DFT results

When glassy HfYAlON (20.6 at.% Hf, 14.5 at.% Y, 3.1 at.% Al, 50 at.% O and 11.7 at.% N) is calculated with r2SCAN+rVV10 (remark: a learned potential made the glass), the cv (harmonic, 500 K) is 0.372 J/g·K and the cv (harmonic, 600 K) is 0.384 J/g·K.

When amorphous As24Te76 is calculated with r2SCAN+rVV10 (remark: a learned potential made the glass), the cv (harmonic, 500 K) is 0.215 J/g·K and the cv (harmonic, 600 K) is 0.215 J/g·K.

We ran r2SCAN+rVV10 on glassy hafnium yttrium oxide (Y/(Hf+Y) = 0.46) (remark: a learned potential made the glass) and found that its cv (harmonic, 500 K) is 0.377 J/g·K and its cv (harmonic, 600 K) is 0.388 J/g·K.

When glassy HfZrON (19.1 at.% Hf, 16.9 at.% Zr, 48 at.% O and 16 at.% N) is calculated with r2SCAN+rVV10 (remark: a learned potential made the glass), the cv (harmonic, 500 K) is 0.376 J/g·K and the cv (harmonic, 600 K) is 0.388 J/g·K.

When amorphous In57Hf25Al18 oxide is calculated with r2SCAN+rVV10 (remark: a learned potential made the glass), the cv (harmonic, 500 K) is 0.416 J/g·K and the cv (harmonic, 600 K) is 0.430 J/g·K.

We ran r2SCAN+rVV10 on glassy SiMgON (35 at.% Si, 7.2 at.% Mg, 19.1 at.% O and 38.7 at.% N) (remark: a learned potential made the glass) and found that its cv (harmonic, 100 K) is 0.199 J/g·K, its cv (harmonic, 150 K) is 0.357 J/g·K, its cv (harmonic, 200 K) is 0.499 J/g·K, its cv (harmonic, 250 K) is 0.622 J/g·K, its cv (harmonic, 300 K) is 0.724 J/g·K and its cv (harmonic, 400 K) is 0.876 J/g·K.

When amorphous C81H19 at 2.298 g/cm³ is calculated with r2SCAN+rVV10 (remark: a learned potential made the glass), the cv (harmonic, 500 K) is 1.40 J/g·K and the cv (harmonic, 600 K) is 1.60 J/g·K.

We ran DFT (r2SCAN) on a-Cu–Zr–Co–B (55 at.% Cu, 16 at.% Zr, 13 at.% Co and 16 at.% B) (remark: a learned potential made the glass) and found that its cv (harmonic, 500 K) is 0.404 J/g·K and its cv (harmonic, 600 K) is 0.409 J/g·K.